compound & functional & maximum Al-H bond length within the adsorbate [Å] \\
\hline
AlH2(N(CH3)2) adsorbed on Al/Sc-terminated Al3Sc(111) & rev-vdW-DF2 & 1.67 \\